## Np (Im-3m, cubic)
r²SCAN results
lattice constant a: 3.249 Å
density ρ: 22.96 g/cm^3
average nearest-neighbour interatomic distance: 2.813 Å
experimental value: Np (Pnma): density = 20.2 g/cm³ (298 K)

## Ca2CrTaO6 (C2/m)
r²SCAN results
lattice constant a: 9.442 Å
b-axis length: 5.486 Å
c-axis lattice parameter: 5.495 Å
density ρ: 5.854 g/cm^3
average nearest-neighbour interatomic distance: 2.049 Å
angle between the a and c axes of the conventional cell: 125.4 degrees